Computed values

Experimentally, BAs (F-43m) has a shear modulus of 128 GPa (zincblende, single crystal, averaged) and a Young's modulus of 388 GPa (cubic, single crystal). Calculations on cubic BAs (space group F-43m) with r²SCAN+U+rVV10 yield a shear modulus of 138 GPa and a Young's modulus of 313 GPa.

With r²SCAN, we obtain for titanium chromium arsenide (TiCrAs) (space group P-62m, #189) a shear modulus of 74 GPa and a Young's modulus of 183 GPa.

Calculations on TiVC2 (space group R-3m) with r²SCAN yield a shear modulus of 217 GPa and a Young's modulus of 522 GPa.

With r²SCAN+U, we obtain for Li3V(PO4)2 (space group C2/m, #12) a shear modulus of 44 GPa and a Young's modulus of 115 GPa.

Calculations on zinc hafnium nitride (ZnHfN2) (space group P3m1, #156) with r²SCAN yield a shear modulus of 94 GPa and a Young's modulus of 243 GPa.

With r²SCAN+rVV10, we obtain for barium yttrium oxide (Ba5YO6) (space group C2/m, #12) a shear modulus of 43 GPa and a Young's modulus of 111 GPa.

With r²SCAN, we obtain for the Mn-Fe-Ga compound MnFe3Ga2 (space group C2/c, #15) a shear modulus of 63 GPa and a Young's modulus of 164 GPa.

In the lab, Co2Si (Pnma) shows a Young's modulus of 150 GPa. Calculations on Co2Si (space group Pnma) with r²SCAN yield a shear modulus of 117 GPa and a Young's modulus of 302 GPa.

With r²SCAN, we obtain for HfNb2Mo (space group F-43m) a shear modulus of 35 GPa and a Young's modulus of 97 GPa.

Calculations on TiICl2 (space group P-1, #2) with r²SCAN+U+rVV10 yield a shear modulus of 9 GPa and a Young's modulus of 22 GPa.

With r²SCAN, we obtain for TiHg (space group P4/mmm) a shear modulus of 52 GPa and a Young's modulus of 136 GPa.

With r²SCAN+U, we obtain for Li2Al2CrSbO8 (space group Cm) a shear modulus of 102 GPa and a Young's modulus of 254 GPa.

With r²SCAN, we obtain for the Y-Mg-Pd compound YMg4Pd (space group Pmma, #51) a shear modulus of 28 GPa and a Young's modulus of 71 GPa.

With r²SCAN, we obtain for AgHf4N3 (space group R-3m) a shear modulus of 110 GPa and a Young's modulus of 279 GPa.

Calculations on the Ni-Zn-Sn compound Ni5Zn2Sn (space group I4/mmm, #139) with r²SCAN yield a shear modulus of 71 GPa and a Young's modulus of 189 GPa.

With r²SCAN, we obtain for iron cobalt germanide (Fe8Co2Ge) (space group C2/m, #12) a shear modulus of 76 GPa and a Young's modulus of 198 GPa.

With r²SCAN, we obtain for potassium hafnium telluride (KHf3Te6) (space group P-3m1, #164) a shear modulus of 17 GPa and a Young's modulus of 42 GPa.

Calculations on the Sc-Ni-Zn compound Sc3Ni2Zn3 (space group Cmcm, #63) with r²SCAN yield a shear modulus of 25 GPa and a Young's modulus of 70 GPa.

Calculations on Mg4TeSe3 (space group Pmn21, #31) with r²SCAN yield a shear modulus of 16 GPa and a Young's modulus of 43 GPa.

Calculations on RbSm(CO3)2 (space group C2/c, #15) with r²SCAN+rVV10 yield a shear modulus of 25 GPa and a Young's modulus of 67 GPa.

Calculations on T2-phase Nb5GeB2 with r²SCAN yield a shear modulus of 149 GPa and a Young's modulus of 365 GPa.

Calculations on lithium manganese chromium oxide (Li2MnCrO4) (space group C2/m, #12) with r²SCAN yield a shear modulus of 68 GPa and a Young's modulus of 170 GPa.

With r²SCAN+D4, we obtain for platinum iridium telluride (PtIrTe3) (space group R-3m, #166) a shear modulus of 27 GPa and a Young's modulus of 71 GPa.

With r²SCAN, we obtain for ScMn6Sn4Ge2 (space group P6/mmm) a shear modulus of 57 GPa and a Young's modulus of 136 GPa.